Compound & Space group & System & Theory & Remark & Result \\
\hline
intermetallic Pt$_{5}$Ga$_{2}$ & No. 72 & - & r2SCAN & - & enthalpy of formation -0.43 eV/atom \\
rubidium germanium trichloride & No. 11 & - & r2SCAN+rVV10 & - & calculated density 2.97 g/cm³; energy above the convex hull of competing phases -28 meV/atom; cohesive energy 3.33 eV/atom \\
thulium bismuth oxide Tm$_{3}$Bi$_{13}$O$_{24}$ & No. 146 & - & r2SCAN & - & enthalpy of formation -1.78 eV/atom \\
intermetallic Ca$_{4}$NiAu$_{7}$ & No. 1 & - & r2SCAN & - & magnetization M 0.00 μ_B/atom \\
CrReO6 & Fm-3m & - & r2SCAN & - & atomic volume 12.3 Å³/atom \\
intermetallic ScTaFe$_{4}$(11$\bar{2}$1) & No. 187 & - & r2SCAN & - & surface energy σ 2.57 J/m^2 \\
silver bismuth arsenide Ag$_{45}$Bi$_{30}$As$_{2}$ & No. 2 & (0 0 1) slab & r2SCAN+rVV10 & - & surface energy σ 0.38 J/m^2 \\
sodium thallium indium selenide NaTl$_{4}$In$_{5}$Se$_{10}$ & No. 166 & - & r2SCAN+rVV10 & - & calculated density 7.01 g/cm³; energy above the convex hull of competing phases 13 meV/atom; cohesive energy 3.25 eV/atom \\
intermetallic La$_{2}$Rh$_{4}$Pb$_{3}$ & No. 64 & - & r2SCAN+rVV10 & - & calculated density 11.30 g/cm³; energy above the convex hull of competing phases 7 meV/atom; cohesive energy 5.14 eV/atom; DOS at E$_{F}$ 0.58 per eV per atom \\
intermetallic Ti$_{3}$Rh$_{2}$Au$_{2}$ & No. 139 & - & r2SCAN & - & calculated density 11.14 g/cm³; energy above the convex hull of competing phases 54 meV/atom; cohesive energy 5.16 eV/atom; DOS at E$_{F}$ 0.63 per eV per atom \\
hafnium vanadium oxide HfV$_{2}$O$_{6}$ & No. 12 & - & r2SCAN+U+rVV10 & - & largest local moment 0.73 μ_B; saturation magnetisation μ_0M_s 0.00 T; FM stabilisation energy against the most favourable competing order -1 meV per magnetic atom \\
actinium palladium silicide Ac$_{2}$Pd$_{6}$Si & No. 99 & (1 1 0) slab & r2SCAN & - & surface energy σ 1.18 J/m^2 \\
MgReCN & P63mc & (10-14) surface & r2SCAN+rVV10 & may be polar & surface energy σ 2.91 J/m^2 \\
manganese cobalt silicide Mn$_{3}$Co$_{7}$Si$_{2}$ & No. 71 & - & r2SCAN & - & enthalpy of formation -0.34 eV/atom \\
actinium cobalt silicide AcCoSi & No. 198 & (1 1 0) slab & RPBE & - & adsorption energy of atomic carbon at the GGA-RPBE level 1.94 eV \\
silver molybdenum oxide Ag$_{6}$Mo$_{2}$O$_{9}$ & No. 166 & - & r2SCAN+U & - & magnetization M 0.00 μ_B/atom \\